Crystal & Symmetry & Functional & Result \\
\hline
hexagonal BaYZn4 & #191 & r2SCAN & plasma frequency 3.12 eV; rms Fermi velocity 3.58 ×10⁵ m/s; resistivity times mean free path 24.3 ×10⁻¹⁶ Ω m²; lowest plasma frequency 1.42 eV; highest plasma frequency 3.69 eV; resistivity times mean free path along best axis 18.3 ×10⁻¹⁶ Ω m² \\
KLiI2Br6 & P1 & r2SCAN+rVV10 & plasma frequency 3.26 eV; rms Fermi velocity 11.7 ×10⁵ m/s; resistivity times mean free path 53.9 ×10⁻¹⁶ Ω m²; lowest plasma frequency 0.03 eV; highest plasma frequency 5.65 eV; resistivity times mean free path along best axis 18.0 ×10⁻¹⁶ Ω m² \\
InGa & P21/m & r2SCAN & plasma frequency 9.06 eV; rms Fermi velocity 14.2 ×10⁵ m/s; resistivity times mean free path 8.87 ×10⁻¹⁶ Ω m²; lowest plasma frequency 8.25 eV; highest plasma frequency 10.32 eV; resistivity times mean free path along best axis 6.86 ×10⁻¹⁶ Ω m² \\
orthorhombic Ge2La5Se2 & #64 & r2SCAN+rVV10 & plasma frequency 1.87 eV; rms Fermi velocity 2.59 ×10⁵ m/s; resistivity times mean free path 38.7 ×10⁻¹⁶ Ω m²; lowest plasma frequency 1.53 eV; highest plasma frequency 2.07 eV; resistivity times mean free path along best axis 31.1 ×10⁻¹⁶ Ω m² \\
monoclinic Cu2O9P3 & #12 & r2SCAN+U & plasma frequency 0.32 eV; rms Fermi velocity 0.43 ×10⁵ m/s; resistivity times mean free path 235 ×10⁻¹⁶ Ω m²; lowest plasma frequency 0.12 eV; highest plasma frequency 0.39 eV; resistivity times mean free path along best axis 162 ×10⁻¹⁶ Ω m² \\
tetragonal Ge4MnRu & #140 & r2SCAN & plasma frequency 1.89 eV; rms Fermi velocity 5.08 ×10⁵ m/s; resistivity times mean free path 77.1 ×10⁻¹⁶ Ω m²; lowest plasma frequency 1.55 eV; highest plasma frequency 2.43 eV; resistivity times mean free path along best axis 50.4 ×10⁻¹⁶ Ω m² \\
hexagonal Se6SnTa3 & #193 & r2SCAN & plasma frequency 2.16 eV; rms Fermi velocity 3.77 ×10⁵ m/s; resistivity times mean free path 40.1 ×10⁻¹⁶ Ω m²; lowest plasma frequency 0.72 eV; highest plasma frequency 2.60 eV; resistivity times mean free path along best axis 27.8 ×10⁻¹⁶ Ω m² \\
monoclinic Co6IrNi3 & #11 & r2SCAN & plasma frequency 4.11 eV; rms Fermi velocity 3.46 ×10⁵ m/s; resistivity times mean free path 13.9 ×10⁻¹⁶ Ω m²; lowest plasma frequency 3.71 eV; highest plasma frequency 4.43 eV; resistivity times mean free path along best axis 12.1 ×10⁻¹⁶ Ω m² \\
cubic PtTiZn2 & #216 & r2SCAN & plasma frequency 2.20 eV; rms Fermi velocity 2.45 ×10⁵ m/s; resistivity times mean free path 29.7 ×10⁻¹⁶ Ω m² \\
monoclinic CoCu2La6 & #14 & r2SCAN & plasma frequency 1.96 eV; rms Fermi velocity 2.16 ×10⁵ m/s; resistivity times mean free path 30.1 ×10⁻¹⁶ Ω m²; lowest plasma frequency 1.76 eV; highest plasma frequency 2.18 eV; resistivity times mean free path along best axis 24.5 ×10⁻¹⁶ Ω m² \\
hexagonal Ag2AuBa3Sr3 & #189 & r2SCAN & plasma frequency 2.09 eV; rms Fermi velocity 2.80 ×10⁵ m/s; resistivity times mean free path 33.7 ×10⁻¹⁶ Ω m²; lowest plasma frequency 1.86 eV; highest plasma frequency 2.49 eV; resistivity times mean free path along best axis 25.3 ×10⁻¹⁶ Ω m² \\
tetragonal Pd8Ta & #139 & r2SCAN & plasma frequency 5.08 eV; rms Fermi velocity 4.92 ×10⁵ m/s; resistivity times mean free path 11.2 ×10⁻¹⁶ Ω m²; lowest plasma frequency 4.78 eV; highest plasma frequency 5.22 eV; resistivity times mean free path along best axis 11.0 ×10⁻¹⁶ Ω m² \\
orthorhombic AlAu2Cu3 & #65 & r2SCAN & plasma frequency 6.92 eV; rms Fermi velocity 9.39 ×10⁵ m/s; resistivity times mean free path 9.94 ×10⁻¹⁶ Ω m²; lowest plasma frequency 6.67 eV; highest plasma frequency 7.09 eV; resistivity times mean free path along best axis 9.60 ×10⁻¹⁶ Ω m² \\
tetragonal Ga2MgPd4Y & #123 & r2SCAN & plasma frequency 6.00 eV; rms Fermi velocity 7.14 ×10⁵ m/s; resistivity times mean free path 9.99 ×10⁻¹⁶ Ω m²; lowest plasma frequency 5.59 eV; highest plasma frequency 6.19 eV; resistivity times mean free path along best axis 9.57 ×10⁻¹⁶ Ω m² \\
ZrZnIn & C2/m & r2SCAN & plasma frequency 3.88 eV; rms Fermi velocity 4.80 ×10⁵ m/s; resistivity times mean free path 16.3 ×10⁻¹⁶ Ω m²; lowest plasma frequency 3.25 eV; highest plasma frequency 4.47 eV; resistivity times mean free path along best axis 12.4 ×10⁻¹⁶ Ω m² \\
Y8Al3Ge9 & C2/m & r2SCAN & plasma frequency 3.36 eV; rms Fermi velocity 4.68 ×10⁵ m/s; resistivity times mean free path 22.0 ×10⁻¹⁶ Ω m²; lowest plasma frequency 2.32 eV; highest plasma frequency 4.14 eV; resistivity times mean free path along best axis 16.0 ×10⁻¹⁶ Ω m² \\